DFT results

Ba₂SiO₂S₂ (P2₁/m, #11) by r2SCAN+SOC -> r2SCAN gap with the coupling 3.65 eV
BaRh₂Zn (Pmmn, #59) by r2SCAN -> mean Bader basin volume (Ba) 30.0 Å³, mean Bader basin volume (Rh) 23.5 Å³, mean Bader basin volume (Zn) 17.9 Å³